First-principles data

Within RPBE + defect scattering theory, off-center H on Al's site in CuAl in C2/m (the 2d Al site, cell with β = 125°) (remark: not checked against measurements) is found to have an orientationally averaged specific residual resistivity (dilute limit) of 5.97 μΩ cm per at.%. Mg on B's site in BN in F-43m (with the pure elements as reservoirs) was studied in rev-vdW-DF2 with HSE06 band edges (remark: not converged with the cell's size; not checked against measurements), where its midgap formation energy equals 5.33 eV and its lowest-formation-energy charge state at midgap equals -1 e. a free-standing (100) film of 6 cation layers cut from monoclinic (P21/c) ZrO2 (at -3% biaxial strain, bare) was studied in r2SCAN+rVV10 (remark: not checked against measurements; the k-mesh can miss a band edge), where its IP (average of both sides) equals 7.55 eV, its mean of the top- and bottom-surface EAs equals 3.27 eV and its theoretical bandgap (counting any surface states) equals 4.3 eV. Within transition-state theory on rev-vdW-DF2//r2SCAN+rVV10, bis(ethylcyclopentadienyl)ruthenium adsorbed on AlN(0001), with NH2 on three in four of the top Al atoms and NH3 on the rest (1.00 nm² cell, gas at 10 Pa) (remark: not checked against measurements; crowded by its periodic images; the polar slab has an unscreened field) is found to have a base-10 logarithm of the equilibrium fractional coverage of the intact adsorbate at 250 °C, without reactions of -7.4. Within ωB97X-D3(BJ), gaseous SiHCl2Br⁻ (doublet, anion of: bromodichlorosilane) is found to have an internuclear separation R(Si–H) of 1.486 Å, a shortest central atom–ligand distance d(Si–Cl) of 2.116 Å, a longest center-to-ligand Si–Cl distance of 2.237 Å, an internuclear separation R(Si–Br) of 2.484 Å, a smallest bromine–silicon–chlorine angle of 98 degrees and a largest angle subtended at Si by Br and Cl of 158 degrees. Within RPBE on r2SCAN geometries, the Ta_Co defect in cobalt disilicide in Fm-3m (chemical potentials bounded by the elemental phases or spontaneous vacancy formation, competing compounds not considered) (remark: not checked against measurements) is found to have a Ta impurity formation energy in the Co-rich limit, referenced to bulk Ta of 2.81 eV and a Ta impurity formation energy in the Si-rich limit, referenced to bulk Ta of 1.57 eV. Within r2SCAN+rVV10, a free-standing (001) film of 6 cation layers cut from monoclinic (P21/c) HfO2 (with 1 HCl taken up on each face per 26 Å² cell) (remark: not checked against measurements; sensitive to the arrangement of H) is found to have an absolute vacuum-level difference between the two surfaces of 0.00 eV and a Δ(E_vac − E_VBM) relative to the bare film (bulk VBM, mean of the two faces) of 0.12 eV. Within r2SCAN+rVV10, the band of the symmetric Si-C stretch of CH3 bonded to Si (one mode per cell) at the reacting site after the step O-H* + SiMe3(NMe2) → O-SiMe3* + HNMe2 on hydroxylated wurtzite ZnO(0001) (5.6 bridging OH/nm²) (slab model with a cell area of 1.1 nm²) (remark: not checked against measurements; the slab has an unscreened polarization field; the product may have lower forms) is found to have a per-cell infrared absorption intensity for light polarized normal to the surface of 0.0 km/mol. Within B2GP-PLYP-D3(BJ)//ωB97X-D3(BJ), dissociative electron ionisation of an isolated ZnCl(NC4H8) molecule giving neutral Zn(NC4H8), Cl⁺ and 2 outgoing electrons (ligand: pyrrolidino) (remark: not checked against measurements) is found to have a thermodynamic threshold energy at 0 K of 17.41 eV. An In atom (bonded to 5 O; 2.85 Å from the defect) at an O vacancy holding one H (charge +1; as H on metal; the missing O was bonded to 2 Ga and 1 Zn; nearest metals Ga at 1.8 Å, Zn at 2.0 Å, Ga at 2.8 Å, In at 2.9 Å and In at 3.4 Å) in amorphous form of InGaZnO4 was studied in HSE06 on r2SCAN geometries (remark: such values missed their lab check, which had only other elements; a learned potential made the glass; includes a lasting rearrangement of the glass), where its C_Q(¹¹⁵In) equals -245 MHz. the polar Pca2₁ phase of Hf0.5Zr0.5O2 with 3.12 cat.% Ca and compensating vacancies on 1.56% of O sites (epitaxially strained to the (111) plane of the polar phase at -3% biaxial strain, in its own lowest-energy orientation, single Zr16Hf15CaO63 SQS) was studied in r2SCAN+rVV10 (remark: not checked against measurements), where its smallest of the three pseudocubic lattice parameters equals 5.010 Å, its intermediate pseudocubic lattice constant equals 5.030 Å and its long-axis lattice parameter of the pseudocubic cell equals 5.185 Å. the gas-phase insertion MoO2Br2 + SiF2 → MoO2(SiBrF2)Br was studied in ωB97X-D3(BJ) (remark: a species has a lower, rearranged form), where its q_Hirshfeld(Mo) in the product equals 0.76 e and its q_Hirshfeld(Si) in the product equals 0.34 e. the Si adatom on FeB-structured HfSi(110) with mixed Hf–Si termination (without surface reconstruction) was studied in DFT-PBEsol (remark: not checked against measurements; another, rearranged cut of this plane is lower; this ideal face wouldn't be stable in equilibrium), where its effective formation energy at 300 °C relative to the stoichiometric bulk crystal equals -0.31 eV. Within DFT-PBEsol, wurtzite GaN alloyed with Li and Nb at 4.17% and 4.17% of the cation sites, respectively (single-domain, fully relaxed Ga44Li2Nb2N48 supercell, one special quasi-random structure) (remark: not checked against measurements) is found to have a stress-form piezoelectric constant (e33) of 0.84 C/m2, a stress-form piezoelectric constant (e31) of -0.40 C/m2, a stress-form piezoelectric constant (e15) of -0.26 C/m2 and an effective e31 of a clamped film of -0.64 C/m2. C substituting for O in free-standing monolayer SnO was studied in DFT-HSE06 (remark: such sites, shapes and spins missed their lab check), where its spin magnetic moment per supercell, charge state +2 equals 0.0 Bohr magnetons, its separation between the C atom and its closest neighbour, O, for q = +2 equals 1.25 Å, its C Bader charge, charge state +2 equals 0.20 e, its spin magnetic moment per supercell, charge state +1 equals 1 Bohr magnetons, its separation between the C atom and its closest neighbour, O, for q = +1 equals 1.34 Å and its C Bader charge, charge state +1 equals -0.28 e. gaseous Pt(CO)3(NH3) (name: amminetricarbonylplatinum) was studied in ωB97M-V without VV10//ωB97X-D3(BJ), where its dipole moment μ equals 4.55 D.